First-principles data

SiP (R-3m), -1% biaxial strain in the (0001) plane by PBEsol on HSE06 bands with spin–orbit coupling -> electron mobility at 300 K (mean over directions) 252.7 cm²/(V s), electron mobility at 300 K (in the strained plane, on average) 200.2 cm²/(V s), electron mobility at 300 K (normal to the strained plane) 357.7 cm²/(V s)
RbBiS2 (#160) by PBEsol on HSE06 bands with spin–orbit coupling -> electron mobility at 300 K (mean over directions) 58.10 cm²/(V s), electron mobility at 300 K (in the basal plane) 76.94 cm²/(V s), electron mobility at 300 K (along c) 20.43 cm²/(V s)